Computed values

Calculations on Cl at the Σ7(321)[-111] symmetric tilt GB in fcc Ir (1.21 at/nm² of solute) with DFT-PBEsol (remark: the same calculation in r2SCAN missed its lab check) yield a most negative segregation energy among the sites, from the most stable site in bulk Ir (negative = attractive) of -2.19 eV.